First-principles data

KRbTe2 (space group P6_3/mmc) by HSE06 => computed least direct gap 1.46 eV